Computed values

According to r2SCAN+U, Sr$_{2}$MnO$_{4}$ (I4/mmm, #139) has a heat of formation of -2.7 eV atom⁻¹.

At the GGA-PBEsol level, Tl$_{2}$Hg$_{3}$S$_{4}$ (C2/c, #15) shows a heat of formation of -0.2 eV atom⁻¹.